Computed values

* Sr2PbZrO6 [P21/c], at 600 K: r2SCAN meta-GGA lattice contribution to the thermal conductivity 2.2 W/mK, κL (isotopically pure) 2.2 W/mK, lattice thermal conductivity at a crystallite size of 100 nm 1.8 W/mK, lattice component of thermal diffusivity 0.79 mm²/s, CV/V 2.76 MJ/(m³ K), heat-capacity-weighted mean anharmonic linewidth relative to frequency (%) 7.2
* S1 Sc2 Si1 [R-3m], absolute temperature 300 K: r2SCAN meta-GGA Λ_median of heat-carrying phonons 25 nm, v_median of heat-carrying phonons 3.2 km/s, median τ of heat-carrying phonons 7.0 ps
* tetragonal Zr2Cu: r2SCAN meta-GGA thermal expansion coefficient along the a axis at 300 K 10.8 ppm/°C, linear thermal expansion coefficient αb at 300 K 10.8 ppm/°C, coefficient of thermal expansion (CTE) in the c direction at 300 K 4.7 ppm/°C
* Sr4CrTaO8 [Cmmm], at 300 K: r²SCAN+U lattice thermal conductivity along the a axis within a single 100 nm grain 3.5 W/mK, lattice contribution to the thermal conductivity along b within one grain of size 100 nm 2.6 W/mK, lattice thermal conductivity along the c axis within a single 100 nm grain 3.3 W/mK